Computed values

| Compound | Symmetry | Theory | Ti-site bond length averaged over the 16 nearest neighbours [Å] |
|---|---|---|---|
| Co4TiZrSi4 | C2/m | DFT (PBEsol) | 2.913 |